HSE06 with spin–orbit coupling run on Bi1 Sb3 Te6 (space group R-3m, #166), holes finished: Seebeck coefficient at 300 K (doping 1e+21 per cm³) = 28 μV/K
HSE06 run on Ag1 Cu1 F3 (space group Imma, #74) finished: calculated least direct gap = 2.99 eV
r2SCAN run on Au1 Pd1 Sr2 (space group P21/m, #11) finished: quadrupole coupling size (Au) = 241 MHz, highest NQR line (Au) = 125 MHz
r2SCAN+rVV10 run on BaTiO3(100) (Amm2)/CaSnO3(010) (Pnma) finished: interface dipole = 2.11 eV
r2SCAN run on Ir2 La3 Sn4 (space group C2/m, #12), 193Ir Mössbauer resonance finished: quadrupole splitting (Ir) = 2.06 mm/s, field gradient Vzz (Ir) = 12.5 ×10²¹ V/m², field gradient's asymmetry (Ir) = 0.64
r2SCAN with HSE06 band edges run on tetragonal BaTiO3 (space group P4mm), Nb on Ti's site, in the growth that favours it most (remark: further charges may be stable; By its imaginary polar vibration the perfect crystal would distort at 0 K, and these numbers are for the undistorted form) finished: formation energy with Fermi level at valence band top (charge +1) = -3.03 eV, formation energy with Fermi level at valence band top (charge 0) = 0.28 eV
r2SCAN run on Cs2 Ir1 K2 O6 (space group C2/m, #12) finished: sizes of spin moments (with spin-orbit coupling, Ir) = 0.22 μB
r2SCAN with HSE06 band edges run on Mg3Nb2O8 (space group Cmce), interstitial Nb, in the growth that favours it most finished: formation energy with Fermi level at valence band top (charge -3) = 21.03 eV